Computed values

r2SCAN+rVV10 run on LiMoCl4 [P2/m] finished: net magnetization = 0.00 μ_B/atom
HSE06 run on LiBePO4 [No. 7] finished: net magnetization = 0.00 μ_B/atom
PBE run on Rb2TiMoF6 [Fm-3m] finished: net magnetization = 0.00 μ_B/atom
r2SCAN+U run on KMoF6 [Immm] (remark: the magnetic order is undecided) finished: net magnetization = 0.12 μ_B/atom
r²SCAN run on RbAu3P6 [P2/m] finished: net magnetization = 0.00 μ_B/atom
r²SCAN run on TlSiTe2 [No. 121] finished: net magnetization = 0.00 μ_B/atom
PBE run on Os3Al3Si4 [No. 229] finished: net magnetization = 0.00 μ_B/atom
r2SCAN+rVV10 run on Pb3CdO4Br2 [No. 119] finished: net magnetization = 0.00 μ_B/atom
PBE run on LuAlO3 [No. 63] finished: net magnetization = 0.00 μ_B/atom
r2SCAN+rVV10 run on Tl3(CO3)Cl [No. 194] finished: net magnetization = 0.00 μ_B/atom
PBE run on InS [No. 58] finished: net magnetization = 0.00 μ_B/atom
r²SCAN run on La2PdCuGe6 [No. 99] finished: net magnetization = 0.00 μ_B/atom
PBE run on Cr3MnSi2B4 [No. 25] finished: net magnetization = 0.06 μ_B/atom
r2SCAN+D4 run on Zr(SO4)2 [P-3m1] finished: net magnetization = 0.00 μ_B/atom
r²SCAN run on Ba3Y2Th3O12 [No. 164] finished: net magnetization = 0.00 μ_B/atom
HSEsol run on Cu2MgHfTe4 [Cmm2] finished: net magnetization = 0.00 μ_B/atom
r2SCAN+rVV10 run on Cs2AuBr [No. 225] finished: net magnetization = 0.00 μ_B/atom
r²SCAN run on NaBaSb [No. 129] finished: net magnetization = 0.00 μ_B/atom
r2SCAN+U run on CsNiCl3-type RbCoCl3 finished: net magnetization = 0.00 μ_B/atom
PBE run on 2H-LiNbS2 finished: net magnetization = 0.00 μ_B/atom
PBE run on NbBe3 [No. 166] finished: net magnetization = 0.00 μ_B/atom
r2SCAN+U run on Ca2CrWO6 [No. 2] finished: net magnetization = 0.00 μ_B/atom
r2SCAN+U run on LiCu3Fe4O12 [Im-3] finished: net magnetization = 0.90 μ_B/atom
r2SCAN+U+rVV10 run on SrMn2O4 [No. 14] finished: net magnetization = 0.00 μ_B/atom